## amorphous InGaZnO₄ surface with OH at an areal density of 6.9 nm⁻², O atom (bonded to 2 H, and to Ga of the surface; donating an H bond to O) of intact adsorbed H2O, adsorption density 0.86 nm⁻²
PBEsol ΔSCF on r2SCAN+rVV10 geometries results
remark: its lab check passed, but had no case like this; one small patch, and a learned potential made the glass; the surface is metastable, as it has a lower form
binding energy Eb of the oxygen 1s level with respect to the vacuum level of the surface without adsorbates (calibrated to one measured line): 537.56 eV
O 1s relative binding energy (substrate line set to zero): 2.92 eV

## (1̄11)-oriented monoclinic HfO₂ after surface hydroxylation (2.3 × 10¹⁴ terminal and 2.3 × 10¹⁴ bridging OH groups/cm²), surface O atom (bonded to 2 Hf, and to Hf of the adsorbate; 0.6 Å below the adsorbate-free surface's top heavy atom) beside the adsorbed product of the step O-H* + (O)2Hf(NMe2)2* → (O)3Hf(NMe2)* + HNMe2 (earlier: Hf(NMe2)4 binds at O-H and loses NMe2 as HNMe2, then the grafted group loses NMe2 as HNMe2 to another O-H), adsorption density 0.76 nm⁻²
HSE06 ΔSCF on r2SCAN+rVV10 geometries results
remark: its lab check passed, but had no case like this; the product may have lower forms
binding energy Eb of the oxygen 1s level with respect to the vacuum level of the surface without adsorbates (calibrated to one measured line): 535.19 eV
O 1s relative binding energy (substrate line set to zero): -0.01 eV

## (0001)-oriented α-Al₂O₃ with its surface hydroxylated to 15.3 bridging OH per nm², surface O atom (bonded to 2 Al, and to Si of the adsorbate; accepting an H bond from O; 0.2 Å above the adsorbate-free surface's top heavy atom) beside the adsorbed product of the step O-H* + SiMe2(NMe2)2 → O-SiMe2(NMe2)* + HNMe2, adsorption density 0.73 nm⁻²
HSE06 ΔSCF on r2SCAN+rVV10 geometries results
remark: its lab check passed, but had no case like this; the product may have lower forms
binding energy Eb of the oxygen 1s level with respect to the vacuum level of the surface without adsorbates (calibrated to one measured line): 534.91 eV
O 1s relative binding energy (substrate line set to zero): 0.75 eV

## (2×2)-O/Ru(0001) (0.25 ML, hcp hollow), surface O atom (bonded to 3 Ru, and to Ta of the adsorbate; 0.1 Å above the adsorbate-free surface's top heavy atom) beside intact adsorbed TaCl5, adsorption density 0.99 nm⁻²
r2SCAN ΔSCF on r2SCAN+rVV10 geometries results
remark: its lab check passed, but had no case like this
O 1s XPS peak position on a Fermi-referenced binding-energy scale calibrated with one measured line: 531.01 eV

## clean (001) face of TiSi₂ in the C54 structure, O atom (bonded to C, and to Si and Ti of the surface) of intact adsorbed acetic acid, adsorption density 0.64 nm⁻²
PBEsol ΔSCF on r2SCAN+rVV10 geometries results
remark: its lab check passed, but had no case like this; the thin slab distorts; the surface is metastable, as it has a lower form
O 1s XPS peak position on a Fermi-referenced binding-energy scale calibrated with one measured line: 532.18 eV

## Mo(110)-(2×1) with 0.5 ML of O in threefold hollow sites, O atom (bonded to H and O, and to Mo of the surface; donating an H bond to O) of intact adsorbed H2O2, adsorption density 0.89 nm⁻²
RPBE ΔSCF on r2SCAN+rVV10 geometries results
remark: at best metastable, as a reacted form is lower
O 1s XPS peak position on a Fermi-referenced binding-energy scale calibrated with one measured line: 533.01 eV

## SiO₂(101) (α-cristobalite, single SiOH: 4.9 nm⁻²), O atom (in C10H12HfLaO3; bonded to Hf and La; accepting an H bond from O) of the adsorbed product of the step Hf-O-H* + LaCp3 → Hf-O-La(C5H5)2* + CpH (earlier: HfCl4 binds at O-H and loses Cl as HCl, then H2O replaces the grafted group's Cl with OH, releasing HCl (three times)), adsorption density 0.61 nm⁻²
r2SCAN ΔSCF on r2SCAN+rVV10 geometries results
remark: its lab check passed, but had no case like this; the product may have lower forms
binding energy Eb of the oxygen 1s level with respect to the vacuum level of the surface without adsorbates (calibrated to one measured line): 535.51 eV
O 1s relative binding energy (substrate line set to zero): -2.46 eV
O 1s initial-state shift vs. the substrate line: -1.14 eV
relaxation contribution to the O 1s chemical shift with respect to the substrate peak: -1.32 eV

## clean W(110) surface, O atom (bonded to H and C, and to W of the surface) of intact adsorbed iPrOH, adsorption density 0.88 nm⁻²
r2SCAN ΔSCF on r2SCAN+rVV10 geometries results
remark: its lab check passed, but had no case like this
O 1s XPS peak position on a Fermi-referenced binding-energy scale calibrated with one measured line: 533.48 eV

## bare AlN(10-10), O atom (in C5H7O2; bonded to C, and to Al of the surface; O-C 1.41 Å, O-surface Al 1.76 Å) of reacted acetylacetone (enol) (split into C5H7O2 (on Al and N) and H (on N)), coverage 1.08 per nm²
PBEsol ΔSCF on r2SCAN+rVV10 geometries results
remark: its lab check passed, but had no case like this; other products may be lower
binding energy Eb of the oxygen 1s level with respect to the vacuum level of the surface without adsorbates (calibrated to one measured line): 535.52 eV

## o-HfO₂(100) on a-Al₂O₃, mean line of the regular O atoms inside the amorphous Al2O3 in a stack
r2SCAN ΔSCF on HSE06 geometries results
remark: one small model of the interface; the band offset between the layers probably has the wrong sign
core-level O 1s binding energy (from the valence band maximum of orthorhombic HfO2, calibrated to one measured line): 528.89 eV

## clean RuAl(110) surface, O atom (bonded to C, and to Ru of the surface; O-C 1.18 Å, O-surface Ru 2.39 Å) of intact adsorbed W(CO)6, adsorption density 1.00 nm⁻²
PBEsol ΔSCF on r2SCAN+rVV10 geometries results
remark: its lab check passed, but had no case like this; at best metastable, as a reacted form is lower
O 1s XPS peak position on a Fermi-referenced binding-energy scale calibrated with one measured line: 532.23 eV

## Ir(111), with a quarter layer of O in fcc hollows (2×2), O atom (bonded to H and O, and to Ir of the surface; donating an H bond to O) of intact adsorbed H2O2, coverage 0.98 per nm²
PBEsol ΔSCF on r2SCAN+rVV10 geometries results
remark: at best metastable, as a reacted form is lower
O 1s XPS peak position on a Fermi-referenced binding-energy scale calibrated with one measured line: 533.21 eV

## gaseous ethoxytrimethylsilane (SiMe3(OEt)), O atom (bonded to C and Si), free molecule
RPBE ΔSCF on r2SCAN+rVV10 geometries results
O 1s ionization potential (IP, relative to vacuum, aligned to one experimental line): 537.24 eV
O 1s core-level shift with respect to O bound to 2 H atoms in gaseous H₂O: -2.66 eV

## clean Co(0001) surface, O atom (bonded to 3 Co of the surface) of the adsorbed product of the step MoO2Cl2 → MoOCl2* + O*, adsorption density 1.19 nm⁻²
PBEsol ΔSCF on r2SCAN+rVV10 geometries results
remark: its lab check passed, but had no case like this; the product may have lower forms
O 1s XPS peak position on a Fermi-referenced binding-energy scale calibrated with one measured line: 529.72 eV

## hydroxylated MgO(111), with 13.1 bridging OH per nm², O atom (in CH3O3S; bonded to S; accepting an H bond from O; one of 2 alike) of the adsorbed product of the step OH* + MeSO3H → O3SMe* + H2O, coverage 1.09 per nm²
r2SCAN ΔSCF on r2SCAN+rVV10 geometries results
remark: its lab check passed, but had no case like this; the product may have lower forms
binding energy Eb of the oxygen 1s level with respect to the vacuum level of the surface without adsorbates (calibrated to one measured line): 535.17 eV
O 1s relative binding energy (substrate line set to zero): 2.94 eV
O 1s initial-state shift vs. the substrate line: 2.38 eV
relaxation contribution to the O 1s chemical shift with respect to the substrate peak: 0.56 eV

## Ru(0001)/amorphous HfO₂/Ru(0001) stack, O atom (bonded to 3 Hf at 2.02 to 2.15 Å; 1.6 Å from the defect's centre; 3.1 Å into the amorphous HfO2 from the electrode's outer plane) at an O vacancy (2.2 Å into the amorphous HfO2 from the electrode's outer plane) in a stack
PBEsol ΔSCF on r2SCAN geometries results
remark: atoms' shifts narrowly missed their lab check; one small model of the interface; the stack has a lower, rebuilt form; includes a wider rearrangement of the stack; the oxide's binding energies are probably too high
Fermi-level-referenced O 1s binding energy (calibrated with one measured line): 530.49 eV

## 1L WS₂ covered by amorphous HfO₂, mean line of the regular O atoms inside the amorphous HfO2 in a stack
PBEsol ΔSCF on HSE06+D3(BJ) geometries results
remark: one small model of the interface
core-level O 1s binding energy (from the valence band maximum of monolayer WS2, calibrated to one measured line): 529.35 eV

## O/TiN(111) (1 ML in bulk-continuation N sites, 1/3 of the O present as OH), surface O atom (bonded to 3 Ti, and to Hf of the adsorbate; level with the adsorbate-free surface's top heavy atom; one of 3 alike) beside the adsorbed product of the step O-H* + HfCl4 → O-HfCl3* + HCl, adsorption density 1.08 nm⁻²
RPBE ΔSCF on r2SCAN+rVV10 geometries results
remark: its lab check passed, but had no case like this; an idealized termination; the product may have lower forms
O 1s XPS peak position on a Fermi-referenced binding-energy scale calibrated with one measured line: 530.57 eV

## gaseous tetraethoxygermane (Ge(OEt)4), O atom (bonded to C and Ge; one of 4 alike), free molecule
RPBE ΔSCF on r2SCAN+rVV10 geometries results
O 1s ionization potential (IP, relative to vacuum, aligned to one experimental line): 537.25 eV
O 1s core-level shift with respect to O bound to 2 H atoms in gaseous H₂O: -2.65 eV

## TiN(001)–amorphous HfO₂–TiN(001) junction with O added at an areal density of 5.2 nm⁻², O atom (bonded to 2 Hf at 2.05 to 2.07 Å and 1 Ti at 2.13 Å; 2.4 Å from the defect's centre; 2.1 Å into the amorphous HfO2 from the electrode's outer plane) at interstitial O (1.5 Å into the amorphous HfO2 from the electrode's outer plane) in a stack
PBEsol ΔSCF on r2SCAN geometries results
remark: atoms' shifts narrowly missed their lab check; one small model of the interface; the stack has a lower, rebuilt form; includes a wider rearrangement of the stack; atoms move off their sites; the oxide's binding energies are probably too high
Fermi-level-referenced O 1s binding energy (calibrated with one measured line): 529.65 eV

## clean Rh(111) surface, O atom (bonded to H and C, and to Rh of the surface) of intact adsorbed MeOH, adsorption density 1.01 nm⁻²
r2SCAN ΔSCF on r2SCAN+rVV10 geometries results
O 1s XPS peak position on a Fermi-referenced binding-energy scale calibrated with one measured line: 533.00 eV

## Si(100)-(2×1), with one F on each dimer atom, O atom (in C2H4O2; bonded to H and C) of reacted acetic acid (inserted into a surface Si-Si bond), coverage 0.85 per nm²
HSE06 ΔSCF on r2SCAN+rVV10 geometries results
remark: other products may be lower
binding energy Eb of the oxygen 1s level with respect to the vacuum level of the surface without adsorbates (calibrated to one measured line): 539.19 eV

## interface model of monoclinic ZrO₂(001) on a-SiO₂, mean line of the regular O atoms inside the amorphous SiO2 in a stack
PBEsol ΔSCF on HSE06 geometries results
remark: one small model of the interface; includes this model's interface dipole
core-level O 1s binding energy (from the valence band maximum of monoclinic ZrO2, calibrated to one measured line): 530.31 eV

## W(110)/amorphous Al₂O₃/W(110) stack, O atom (bonded to 3 Al at 1.79 to 1.82 Å; 3.5 Å into the amorphous Al2O3 from the electrode's outer plane) in a stack
LAK ΔSCF on r2SCAN geometries results
remark: atoms' shifts narrowly missed their lab check; one small model of the interface; the stack has a lower, rebuilt form; the oxide's binding energies are probably too high
Fermi-level-referenced O 1s binding energy (calibrated with one measured line): 531.38 eV